Calculated properties

Compound  Symmetry  Case  Functional  Result  measured
N2NbTi  #25  -  SevenNet-l3i5 (machine-learned potential)  volume per atom 10.5 Å3/atom  -
sodium chloride  -  3 GPa  r²SCAN  temperature of fusion (T_fus) 1492 K  NaCl (halite, Fm-3m) at ambient pressure: melting point = 804 °C